First-principles data

Q: What does EAM (force field) give for PdNi5 (space group P-3m1)?
A: The bulk elastic modulus is 166 GPa.